Calculated properties

TiZr on amorphous HfSiO4 | r2SCAN (remark: a learned potential made the glass; this method failed a lab check: effective work function on HfO₂) | effective work function: 3.966 eV
amorphous La1O1.29N0.14 on monolayer MoS2 | dielectric-dependent PBE0 (remark: a learned potential made the glass; this method failed its lab check) | theoretical insulator gap: 3.918 eV
cubic Li2S(111)/tetragonal Ag2BaGeS4(100) stack | r²SCAN+rVV10 | work of separation: 0.32 J/m² | shortest distance across: 2.41 Å | interface dipole: -0.90 eV
SiO2(amorphous)/HfO2(largely crystalline) with a layer of 50% Rb–50% Zr mixed oxide | r²SCAN with HSE06's opening (remark: a learned potential made the glass) | theoretical slab gap: 4.662 eV
KNbxSb1−xO3 (x = 0.25)–LaGaO3 heterointerface (substrate: SrTiO3(001)) | a dielectric-dependent hybrid + spin-orbit coupling | hole barrier from the first layer into the second: -0.622 eV | theoretical first layer's gap: 3.645 eV | theoretical second layer's gap: 5.777 eV
interface between Ni3Mn and Al2O3 | r²SCAN with HSE06 band edges (remark: a learned potential made the glass; doubtful) | hole barrier: 3.939 eV
P63/mmc InGaO3(0001) on P63/mmc GaSe(0001) | r²SCAN+rVV10 with HSE06 band edges | valence offset (film less substrate): -3.66 eV | conduction offset (film less substrate): -2.16 eV
trigonal ZrTe2(0001) contact to cubic LiI(110) | r²SCAN+rVV10 with HSE06 band edges (remark: this method failed a lab check: a barrier's change between two metals on one substrate) | electron barrier: 3.56 eV | hole barrier: 1.41 eV
amorphous Zr0.6Pr0.4O1.8 on monolayer WSe2 | r2SCAN (remark: a learned potential made the glass; this method failed its lab check) | insulator density: 5.709 g/cm³ | insulator's optical permittivity: 4.284
Cr(110) on Pd2Si(11−21) (Fe2P structure) | r²SCAN+rVV10 | work of separation: 3.56 J/m² | work of adhesion (at most twice the metal's surface energy): 3.56 J/m² | spacing: 1.92 Å
γ-Sr2GeSe4(010)/orthorhombic BaNb2O6(010) stack | r²SCAN+rVV10 | work of separation: 1.22 J/m² | shortest distance across: 2.42 Å | interface dipole: -0.46 eV
hexagonal PtSn(10-10)/rhombohedral AlF3(11-20) stack | r²SCAN+rVV10 (remark: this method failed a lab check: work of separation) | work of separation: 0.18 J/m²